Simulation summary

A C dangling bond (backed by three Si) with P in place of the C (charge 0; 0.3 Å into the 4H-SiC from the interface at the C face (000-1) of 4H-SiC; nearest its centre are P at 0.0 Å, Si at 2.2 Å and Si at 2.2 Å) in a stack of SiO2 on the polar faces of 4H-SiC was studied in PBEsol on HSE06 geometries (remark: atoms' shifts narrowly missed their lab check; one small model of the interface), where its average initial-state Si 2p BE shift due to the defect for 3 atoms 2.2 Å from its center equals 0.01 eV, its initial-state O 1s core-level shift (CLS) in binding energy due to the defect for a single atom at 3.1 Å from its centre (lower in value of 2 inequivalent sites there) equals -0.13 eV, its defect-induced O 1s core-level binding energy shift (initial-state approximation, mean of 2 atoms at 3.1 Å from the defect centre, higher-valued of 2 groups there) equals -0.07 eV, its average initial-state C 1s BE shift due to the defect for 3 atoms 3.1 Å from its center equals -0.02 eV, its average initial-state C 1s BE shift due to the defect for 3 atoms 3.2 Å from its center equals -0.03 eV and its defect-induced initial-state ΔE_B(O 1s) for one atom at a distance of 3.2 Å from the defect center equals -0.05 eV.
Within HSE06, a Hf–F defect pair (Hf_Si–F_O) in low quartz (silica) (net spin 1 μB at charge 0 and 0 μB at charge -1, in a metastable form at charge -1) (remark: it has rearranged away from the named sites; one charge is never the lowest (negative U)) is found to have a total mass-weighted distortion ΔQ (0/-1) of 4.55 amu^½ Å and a largest shift in atomic position between the relaxed 0 and -1 charge states of 0.69 angstrom.
Within LAK on r2SCAN geometries, MgZnO2 (Pmc21) with 12.5% of the Zn sites occupied by In (2.6×10²¹ cm⁻³) (ordered alloy, periodic array of neutral dopants, at the undoped r2SCAN lattice, no spin-orbit coupling) (remark: not checked against measurements) is found to have a doped-to-undoped band velocity ratio at the Fermi surface, corrected for supercell band folding of 0.96, a Bloch spectral weight of the unfolded band at the Fermi level E_F of 76 %, a site-projected band weight on In (Fermi surface) of 27 % and a Fermi-surface band character from the original atom on the dopant site, before substitution of 4.0 %.
Within ωB97M-V/SMD//B3LYP-D4, the fourth transition state in the aqueous cleavage of the Si-O bond of Si(C(CH3)3)(OH)2-OSiH3 (a cluster model of a low-k film or a silane's monolayer) by HF with H3O⁺ (3 further explicit waters, etchant at 1 mol/L, its parts already together, associative path; at this point: Si-O breaks) is found to have a Wiberg bond order between the central Si and the leaving O of 0.16, an intrinsic atomic orbital (IAO) charge on the Si center of 1.82 e and an IAO charge on the leaving O of -0.87 e.
An O atom (neighbours Zn at 1.89 Å (which has 3 O), Zn at 2.06 Å (4 O), Zn at 2.06 Å (4 O), In at 2.25 Å (5 O); 1.57 Å from the defect) at an O vacancy (charge +2; the missing O was bonded to 1 In and 3 Zn; nearest metals Zn at 2.1 Å, Zn at 2.1 Å, In at 2.5 Å, Zn at 2.8 Å and In at 3.3 Å) in amorphous ternary oxide containing indium and zinc in a mole ratio of 1 to 3 was studied in HSE06 on r2SCAN geometries (remark: such values missed their lab check; a learned potential made the glass), where its ¹⁷O quadrupolar coupling constant C_Q equals -1.34 MHz and its electric field gradient asymmetry parameter equals 0.65.
MoCl5(ads) → MoCl4(ads) + Cl(ads) on Mo(321) at a CO precoverage of 7.2 nm⁻² (1.11 nm² cell) was studied in harmonic transition-state theory on rev-vdW-DF2 (remark: this method missed its lab check on clean surfaces' barriers; the layer rearranges into a higher form than its reference, and a lower one may exist; any barrier to entering the layer is left out; may be too fast, as any rise to the separated fragments isn't counted), where its log10 of the unblocked reaction probability per gas-surface encounter at 300 °C (no blocking by the layer) equals 0.0.
Within harmonic transition-state theory on r2SCAN+rVV10//rev-vdW-DF2, the reaction NiCl2* + H* → NiCl* + HCl* on Ni-terminated δ-Ni2Si(100) (axes b < a < c) precovered with 11.5 H per nm² (1.05 nm² cell) (remark: the same calculation in rev-vdW-DF2 missed its lab check on clean surfaces' barriers; the layer rearranges into a higher form than its reference, and a lower one may exist; the path's real top is probably higher; only an estimate, as no saddle converged) is found to have a log10 of the site-normalized forward rate constant in s⁻¹ at unit coverages, 200 °C of 6.5, a log10 of the site-normalized forward rate constant in s⁻¹ at unit coverages, 300 °C of 7.7 and a log10 of the site-normalized forward rate constant in s⁻¹ at unit coverages, 400 °C of 8.5.
Al on Si's site next to Si on N's site in beta-Si3N4 (P63/m) (on the N site with 3 Si neighbours at a mean 1.74 Å, net spin 0 μB at charge 0 and 1 μB at charge -1, in a metastable form at charge 0) was studied in DD-r2SCAN + one-dimensional multiphonon theory with HSE06 coupling (remark: a lower electronic state was found; one charge is never the lowest (negative U); the pair isn't bound at some charges; from an extrapolated curve; other routes probably dominate; depends on where the coupling is taken; such values missed their lab check badly, and real capture can be far faster), where its hole capture cross-section σ_p at room temperature via direct multiphonon emission, defect charge q = -1 before capture equals 2.4e-23 cm².
Within rev-vdW-DF2, CHOH on Ir(211) with 12.8 preadsorbed F atoms per nm² (1.09 nm² cell) is found to have a total net Bader charge summed over the adsorbate atoms of 0.46 e, an adsorbate-induced work function change of 0.00 eV and a highest harmonic vibrational frequency of the adsorbate of 2902 cm-1.
An O atom (bonded to 3 In and 1 Ga; 2.70 Å from the defect) at interstitial H (charge -1; as H on metal; nearest metals In at 1.8 Å, In at 2.2 Å, Ga at 2.7 Å, Zn at 2.8 Å and Ga at 2.9 Å) in amorphous InGaZnO_x (In/Ga/Zn molar ratio 2/1/2) was studied in LAK on r2SCAN geometries (remark: such values missed their lab check; a learned potential made the glass; usually not the lowest form at this charge), where its ¹⁷O quadrupolar coupling constant C_Q equals -2.55 MHz.
outward diffusion of H at the Al/Ru-terminated RuAl(110) surface (the most weakly bound atom of an adsorbed layer of 10.5 H atoms/nm² (8 per cell), with the others left on the surface, from its most stable site 2.15 to 4.3 Å deep to that up to 2.15 Å deep, no tunneling) was studied in r2SCAN+rVV10 + harmonic transition-state theory on rescaled rev-vdW-DF2 geometries and vibrations (remark: not checked against measurements; the slab may have a lower magnetic state), where its log₁₀ k (T = 200 °C, k in s⁻¹) equals 11.5, its log₁₀ k (T = 300 °C, k in s⁻¹) equals 11.8 and its log₁₀ k (T = 400 °C, k in s⁻¹) equals 12.0.
Within RPBE//r2SCAN+rVV10, the reaction Al* + 3 F* + 2 iPrOH(g) → Al vacancy + AlF(OiPr)2(g) + 2 HF(g) at a top Al atom (originally bonded to 6 F) on 6-fold site of α-AlF3(01-12) (1.92 nm² cell) (remark: r2SCAN+rVV10 missed its lab check on which materials etch) is found to have an overall reaction energy per atom removed of 4.45 eV.
Within HSE06, interstitially incorporated H close to where the HfO2/SiO2 stack meets a strained Si0.75Ge0.25(001) layer pseudomorphic to Si (1.4 Å into the amorphous SiO2 from interface 4, the lower (001) face of Si0.75Ge0.25 against SiO2, bonded to 1 Si at charge +1, bonded to 1 Si at charge -1) (remark: one site in one model; its rebonding leaves an atom further out short of a bond; this method missed its lab check) is found to have an isotropic Ge-73 hyperfine coupling constant of the atom with the largest spin density, charge state 0 of -104.6 MHz.
Within r2SCAN, a Ga atom (bonded to 4 O; 2.71 Å from the defect) at interstitial H (charge +1; as a hydroxyl; nearest metals Zn at 2.4 Å, Zn at 2.4 Å, In at 2.6 Å, Ga at 2.7 Å and In at 2.9 Å) in amorphous In-Ga-Zn oxide (In:Ga:Zn = 5:1:6) (remark: such values missed their lab check; a learned potential made the glass) is found to have a ⁷¹Ga quadrupole coupling C_Q (eQV_zz/h) of 8.9 MHz and an electric field gradient asymmetry parameter of 0.62.
Within PBEsol, antisite mixing between the sublattices of lutetium monosilicide (#63) (long-range order parameter 0.75, where 1 is ordered and 0 random) (remark: the lattice partly rebuilt itself on relaxing; a cell changed shape, which a film might not allow; not fully relaxed) is found to have a D_calc of 8.29 g/cm^3 and a relative volume difference from the pristine crystal with the same number of sites (uncertain by 0.5 percentage points or more) of 3.7 %.
nickel at the Σ5 [001](210) symmetrical tilt grain boundary in fcc aluminum (interstitial, 5.61 solute atoms per nm²) was studied in r2SCAN, where its nearest-neighbor Ni-Al distance (shortest) equals 2.41 angstrom and its normal expansion relative to the clean grain boundary equals 0.25 angstrom.
Within r2SCAN+rVV10, an otherwise bare ZrN(100) slab with adsorbed methanol (coverage 0.73 per nm², intact) (remark: the program warned about an electronic state) is found to have a q_ads (Bader, net) of -0.05 e and a work function shift upon adsorption of -0.20 eV.
HI on Ru(0001) with 6.9 preadsorbed Cl atoms per nm² (1.02 nm² cell) was studied in r2SCAN+rVV10//rev-vdW-DF2 (remark: the same calculation in rev-vdW-DF2 missed its lab check on clean surfaces; an adsorbed state may be short-lived), where its shift in adsorption energy vs. the clean surface (positive if weaker) equals 0.49 eV.
A Na–N defect pair (Na_Zn–N_O) in zinc oxide (charge +2, spin 1, about C1 symmetry) was studied in DD-PBE0 on HSE06 geometries, where its total spin population on the N atoms equals 1.16 electrons, its total spin population on the Na atoms equals 0.01 electrons, its total spin population on the O atoms equals 0.71 electrons and its total spin population on the Zn atoms equals 0.13 electrons.
An N atom (bonded to N, and to Hf of the surface) of intact adsorbed N2 on fluorinated m-HfO2(001) with 7.6 bridging F/nm² (coverage 0.95 per nm²) was studied in HSE06 ΔSCF on r2SCAN+rVV10 geometries (remark: not checked against measurements; one of several forms of this termination; the surface is metastable, as it has a lower form; less sure, as electrons probably drifted into a level that the hole pulls down), where its N 1s binding energy shift relative to N bonded to N in gas-phase N2 equals -0.63 eV.
tetragonal (P42/nmc) HfO2 with Ba on 6.25% of the cation sites and compensating vacancies on 3.12% of the O sites (clamped to the polar phase's (111) plane at +2% biaxial strain, in its own lowest orientation, one quasi-random Hf30Ba2O62 cell) was studied in r2SCAN (remark: not checked against measurements; the tetragonal cell is distorted, and is tetragonal only on average), where its smallest pseudocubic lattice constant equals 5.144 angstrom, its intermediate-length cell edge in the pseudocubic setting equals 5.144 angstrom and its longest pseudocubic axis equals 5.288 angstrom.
an excess fluorine atom in a-Ta75Si25 (in one cell, at the highest saddle of the easiest endless path, with nearby atoms Ta 2.08, Ta 2.11, Ta 2.16, Ta 2.63 Å away, without zero-point energy) was studied in PBEsol on rescaled r2SCAN geometries (remark: not checked against measurements; for H in metallic glasses such barriers are mostly above the measured ones; a learned potential made the glass), where its per-atom permeation barrier relative to gaseous F2 equals -0.51 eV and its activation energy of the diffusion coefficient equals 1.57 eV.
The band of the symmetric Si-C stretch of CH3 bonded to Si (one mode per cell) at the reacting site after the step SiMe3(NMe2) → SiMe3* + NMe2* on clean (111) surface of silver (1.2 nm² cell) was studied in r2SCAN+rVV10 (remark: the product may have lower forms), where its average length of the bonds undergoing the stretching vibration equals 1.891 angstrom and its Cartesian IFC between the bonded atoms in the bond direction equals 12.8 eV/Å².
VSi2 (P6222) (C40 structure, in shear on (0001) along [01-10], other stresses relaxed) was studied in r2SCAN, where its true (Cauchy) shear stress when sheared by 21% equals 24.6 GPa, its true (Cauchy) shear stress when sheared by 22.8% equals 24.1 GPa and its true (Cauchy) shear stress when sheared by 24.5% equals 20.4 GPa.
Within r2SCAN, vanadium diffusing by the vacancy mechanism in niobium diboride (#191) (on Nb's site, paired with a vacancy of Nb) is found to have a Bader charge on V at the saddle point of 1.13 e, a local magnetic moment on V in the transition state of 0 Bohr magnetons, a transition-state relaxation volume of -0.8 Å^3, a d_min(V-B) at the TS of 2.23 angstrom and a d_min(V-Nb) at the TS of 2.49 angstrom.
Mg on Si's site in 3C-SiC (F-43m) (3C polytype, charge -1, spin 1/2, about C3v symmetry, nucleus: Mg with 4 C at 2.06 to 2.20 Å, part of the defect, 2.2 Å from the atom with the most spin) was studied in PBEsol on HSE06 geometries, where its magnesium-25 quadrupole coupling constant eQV_zz/h equals 15.5 MHz and its atomic spin population (Voronoi partitioning) equals 0.046 electrons.
the transition state for the gas-phase protolysis reaction GeH3F + HF → GeH2F2 + H2 (singlet path) was studied in ωB97X-D3(BJ), where its length of the forming H–H bond equals 0.94 angstrom and its Mayer bond order of the forming H-H bond equals 0.50.
Within r2SCAN, F at an interstitial site in Ti2CN (#141) (F takes a site of N and pushes that atom out, under 1 bar of F2, if no compound forms) (remark: not checked against measurements; the lowest interstitial has a host atom off its site, which may take a high barrier to reach; in the undisturbed crystal it would dissolve less, bind to vacancies much more strongly and perhaps move faster) is found to have a common logarithm of the equilibrium F-to-host atom ratio in solid solution at 100 °C of -18.8, a common logarithm of the equilibrium F-to-host atom ratio in solid solution at 400 °C of -12.2 and a common logarithm of the equilibrium F-to-host atom ratio in solid solution at 800 °C of -9.0.
A kink in a step parallel to the [1-11] direction on the (110) facet of tantalum (#229) (unreconstructed, from the vicinal (17 14 -5) surface with kinks 12.3 Å apart and terraces 9.6 Å wide, for the Ta atom with 13 neighbours within 3.41 Å) was studied in PBEsol, where its atomic shift from the bulk-truncated position perpendicular to the vicinal plane (positive toward the vacuum) equals 0.14 angstrom, its mean signed deviation of bond lengths from their bulk values equals 0.0 % and its occupied d-band center relative to the Fermi level equals -1.77 eV.
Within r2SCAN+rVV10, Al/anatase TiO2(101) (single adatom, bare surface) (remark: this method missed its lab check on metal adatoms; the program warned about an electronic state; one such structure, met by chance) is found to have an adsorption energy relative to the gas-phase atom after incorporation into or restructuring of the surface of -5.637 eV.
the MoO2(OH)-NHMoO2OH + HF2⁻ reaction in water (Mo–N cleavage, cluster model of an oxidized Mo nitride surface) (3 further explicit waters, etchant at 1 mol/L, a path on which the metal first binds the new group) was studied in ωB97M-V/SMD//B3LYP-D4 (remark: this method missed its lab check; includes the metal's uptake of water; the metal may hold too few waters; forms with a further bridge, which can be much lower, were left out), where its free energy of the pre-reaction complex with respect to the isolated reactants at 25 °C equals -34.1 kJ/mol, its relative Gibbs energy of TS1 (Mo-F formation, 25 °C, separated reactants taken as zero) equals -13.2 kJ/mol, its Gibbs energy with respect to the infinitely separated reactants of the intermediate with the bond intact and a new group other than water coordinated to the metal at 25 °C equals -32.5 kJ/mol, its free energy of the second transition state (Mo–N bond breaking) relative to the isolated reactants at 25 °C equals -26.7 kJ/mol and its Gibbs free energy of the product complex relative to the separated reactants at 25 °C equals -107.8 kJ/mol.
Within B3LYP-D4/C-PCM, the first intermediate in the aqueous cleavage of the Si-O bond of Si(OH)3-OSO2OH (a cluster model of SiO2 in sulfuric acid) by H3PO4 with H3O⁺ (3 further explicit waters, etchant at 1 mol/L, its parts already together, associative path; at this point: adduct) is found to have a Si(central)–O(leaving) bond length of 1.683 angstrom.